Computed values

When LiAgTe in F-43m (carriers: holes, per-atom: 0.1) is calculated with r²SCAN, the r2SCAN Tc for p-type doping of 0.1 holes per atom is 0.0 K, the superconducting Tc from an anisotropic r2SCAN calculation at a hole concentration of 0.1 per atom is 0.0 K, the r2SCAN λep at a hole doping of 0.1 h⁺/atom is 0.24 and the r2SCAN ωln for hole doping of 0.1 per atom is 10.8 meV. When As₂Se₃ (arsenic(III) selenide) in P2₁ (carriers: holes, per-atom: 0.1) is calculated with r²SCAN, the r2SCAN Tc for p-type doping of 0.1 holes per atom is 7.3 K, the superconducting Tc from an anisotropic r2SCAN calculation at a hole concentration of 0.1 per atom is 7.7 K, the r2SCAN λep at a hole doping of 0.1 h⁺/atom is 1.33 and the r2SCAN ωln for hole doping of 0.1 per atom is 5.9 meV. When Se₃Te₃ in R3 (carriers: holes, per-atom: 0.1) is calculated with r²SCAN, the r2SCAN Tc for p-type doping of 0.1 holes per atom is 10.0 K, the superconducting Tc from an anisotropic r2SCAN calculation at a hole concentration of 0.1 per atom is 10.1 K, the r2SCAN λep at a hole doping of 0.1 h⁺/atom is 1.49 and the r2SCAN ωln for hole doping of 0.1 per atom is 6.9 meV. We ran r²SCAN on the mercury cadmium phosphide HgCdP₄ in Pc (carriers: holes, per-atom: 0.1) and found that its r2SCAN Tc for p-type doping of 0.1 holes per atom is 15.5 K, its superconducting Tc from an anisotropic r2SCAN calculation at a hole concentration of 0.1 per atom is 16.5 K, its r2SCAN λep at a hole doping of 0.1 h⁺/atom is 1.38 and its r2SCAN ωln for hole doping of 0.1 per atom is 11.4 meV. When PtAs2 in Pa-3 (carriers: holes, per-atom: 0.1) is calculated with r²SCAN, the r2SCAN Tc for p-type doping of 0.1 holes per atom is 0.8 K, the superconducting Tc from an anisotropic r2SCAN calculation at a hole concentration of 0.1 per atom is 0.8 K, the r2SCAN λep at a hole doping of 0.1 h⁺/atom is 0.40 and the r2SCAN ωln for hole doping of 0.1 per atom is 18.6 meV.